Formula; Space group; Case; Method; Remark; Result
Al3CuRu2; P4/mmm; -; PET-MAD-S 1.6 (machine-learned potential); -; formation energy -0.64 eV per atom
Ge2PdSr2; C2/m; neutral v_{Ge} (3-fold site), 30-atom cell, μi = μi(pure element); HSE06; doubtful: it includes the strain energy of another functional's geometry; formation energy 1.56 eV
Ba3LaS4; P2/c; neutral v_{Ba} (site 2 of 3), 32-atom simulation cell; HSE06; -; density of states within about 0.4 eV of the Fermi level 0.212 states/eV per atom
Cu7Ge; Fm-3m; Bi_{Ge}, 1 of 4 replaced; HSE06; doubtful: it includes the strain energy of another functional's geometry; substitution energy 1.09 eV
CuTaZn2; P4mm; In_{Zn} (next to 4 Ta and 8 Zn), 1 of 16 replaced; r²SCAN; -; density of states within about 0.4 eV of the Fermi level 0.362 states/eV per atom
CoCu; R-3m; (11-20) facet, slab thickness = 5.0 Å; HSE06; -; work function 4.31 eV
CdO; Fm-3m; Lu substituting for Cd, 12.5% Lu; LDA; -; density of states within about 0.4 eV of the Fermi level 0.081 states/eV per atom
Al2La2Pd; C2/m; -; PBEsol; -; elastic Debye temperature 219.8 K
CoNi2; -; (001)-oriented film, parent-cubic {111} orientation, with a thickness of about 12 Å; TASK; -; magnetic moment 1.12 μB per atom
La2Pd4AuSb3; C222; Cd substituting for Sb (4-fold site), 1 in 9; PET-MAD-S 1.6 (machine-learned potential); -; substitution energy 0.88 eV
MgCoNi2C; P4/mmm; neutral Ni vacancy, 30-atom cell, from the pure elements; MACE-MPA-0 (machine-learned potential); -; formation energy 0.87 eV
Hf4CN3; P-3m1; -; HSE06; doubtful: it includes the strain energy of another functional's geometry; formation energy -1.53 eV per atom
OScTi; P4/nmm; neutral v_{O}, 24-atom cell, μi = μi(pure element); HSE06; doubtful: it includes the strain energy of another functional's geometry; formation energy 6.12 eV
In2NSc6; Fm-3m; (111) facet, slab thickness = 10.3 Å; HSE06; -; work function 3.94 eV
TaCuGe; Pnma; (001) surface, 3.7 Å film; PBEsol; -; density of states within about 0.2 eV of the Fermi level 0.694 states/eV per atom
GeO6Pb2Si; Fm-3m; -; HSE06; -; volume 10.7 Å³ per atom
Fe4GaZn; C2/m; (110) facet, slab thickness = 14.0 Å; HSE06; -; calculated band gap 0.00 eV
CuSi2Zr; P4/nmm; -; LDA; -; density of states within about 0.2 eV of the Fermi level 0.431 states/eV per atom
AuCuZr; P-6m2; -; EAM (force field); -; lowest optical phonon at the zone centre (negative if imaginary) -38.33 cm⁻¹
Ir3RhV6; Amm2; -; r²SCAN; -; mean distance from Ir to its 4 nearest neighbours 2.529 Å
AuPd3Sb6Sn2; R-3; -; LAK; -; density of states within about 0.4 eV of the Fermi level 0.409 states/eV per atom
ZrNiBi; F-43m; -; r²SCAN; -; volume 20.3 Å³ per atom
F7RbTl2; Cmmm; (100) facet, slab thickness = 10.3 Å; PBEsol; -; ionization energy 8.62 eV
AuCuSi; F-43m; -; LDA; doubtful: it includes the strain energy of another functional's geometry; formation energy -0.01 eV per atom